Nb₂Rh₂GaSb (space group No. 122) by r2SCAN -> nearest neighbours (Nb–Rh) 2.57 Å, nearest neighbours (Rh–Ga) 2.61 Å, nearest neighbours (Rh–Sb) 2.64 Å
C₄H₁₀CuIN₂ (space group No. 12) by r2SCAN+rVV10 -> mean Bader basin volume (N) 10.5 Å³, mean Bader basin volume (H) 6.0 Å³, mean Bader basin volume (Cu) 14.2 Å³, mean Bader basin volume (C) 7.5 Å³, mean Bader basin volume (I) 48.4 Å³
Mg₃₀CoAlO₃₂ (space group No. 123) by r2SCAN+U -> formation energy -2.98 eV per atom
AgCrHfS₄ (space group No. 74) by r2SCAN -> electrons per atom (filled shells, Ag 4d) 9.8, band centre from the valence band top (filled shells, Ag 4d) -3.33 eV, electrons per atom (filled shells, Cr 3d) 4.7, band centre from the valence band top (filled shells, Cr 3d) -2.30 eV, electrons per atom (filled shells, Hf 5d) 2.5, electrons per atom (filled shells, S 3p) 4.7
Pd₂PoO₄ (space group No. 88) by r2SCAN -> hole mass (in the ab plane) 0.87 m_e, hole mass (along c) 32 m_e
V₃Ru₃Rh₂ (space group No. 47) by r2SCAN -> volume 13.5 Å³ per atom
ScZrPt₂Zn₂ (space group No. 164) by r2SCAN -> mean Bader basin volume (Sc) 10.6 Å³, mean Bader basin volume (Zr) 13.8 Å³, mean Bader basin volume (Pt) 24.8 Å³, mean Bader basin volume (Zn) 13.7 Å³
AgBSe₂ (space group No. 4) by r2SCAN -> formation energy -0.10 eV per atom
ZrRhCu (space group No. 63) by r2SCAN -> elastic constant (C44) 41.9 GPa, elastic constant (C55) 85.9 GPa, elastic constant (C66) 49.9 GPa
C10H9N3O4 (space group P-1) by r2SCAN+rVV10 -> mean electron effective mass 6.30 electron masses
K₂CeScS₄ (space group No. 10) by r2SCAN+rVV10 -> hole mass (along b) 11 m_e
SnVCl6 (space group P-31c) by r2SCAN+U+rVV10 -> mean spins with what they induce (V) 3 μB